beta-Si3N4, Ge-for-Si substitution neighboring a N vacancy defect (Ge_Si–Vac_N), charge -2, spin 1/2, on the N site with 3 Si at a mean 1.74 Å, about Cs symmetry, nucleus: Ge with 3 N at 2.01 to 2.15 Å and 2 Si at 2.43 Å, part of the defect and with the most spin; PBEsol on HSE06 geometries (remark: the isotropic part lacks core polarization); a_iso(⁷³Ge) -502 MHz; ⁷³Ge dipolar hyperfine constant T (A∥ = a_iso + 2T) -8.25 MHz
the aqueous equilibrium [Zn(C6H4O2)(H2O)4] ⇌ [Zn(C6H4O2)(OH)(H2O)]⁻ + 2 H2O + H⁺, ligand, in any protonation state: catecholate; ωB97M-V/C-PCM//B3LYP-D4 with no outer waters and a literature proton hydration energy (remark: the same calculation in ωB97M-V/SMD missed its lab check); acid ionization constant (pK_a) at 25 °C 6.7
low-density amorphous InGaZnO4 (4.75 g/cm³), O atom (bonded to 2 In and 1 Ga; to 3 In and 1 Ga without the defect; 2.97 Å from the defect) at interstitial H (charge -1; as a hydroxyl; nearest metals Ga at 2.4 Å, Zn at 2.5 Å, In at 2.5 Å, Zn at 3.0 Å and In at 3.0 Å); r2SCAN (remark: not checked against measurements; a learned potential made the glass; it may ionize in a larger cell; metals trap two of the electrons, and in HSE06 such forms are almost never as stable as charge +1; without the cell's charged background, about 0.2 eV higher per unit of positive charge; with the core hole its sign may differ); ΔE_B(O 1s, initial state) with respect to the pristine-film O average 0.13 eV; defect-induced initial-state shift in the O 1s binding energy of the same atom -0.27 eV
V2N (P-31m), Al diffusion via vacancies, replacing vanadium, with a vanadium-site vacancy as its partner; RPBE on r2SCAN geometries (remark: the same calculation in r2SCAN missed its lab check); diffusion activation energy at constant vacancy concentration 2.38 eV